CrYK2Se4 in P2/m
functional: r2SCAN+rVV10
energy above hull: 60 meV/atom
cohesive energy: 4.13 eV/atom
density: 4.27 g/cm³

Fe4ZrAs2 in P42/mnm
functional: DFT-r2SCAN
plasma frequency: 2.71 eV
rms Fermi velocity: 2.59 ×10⁵ m/s
resistivity times mean free path: 20.1 ×10⁻¹⁶ Ω m²
lowest plasma frequency: 2.50 eV
highest plasma frequency: 3.10 eV
resistivity times mean free path along best axis: 16.2 ×10⁻¹⁶ Ω m²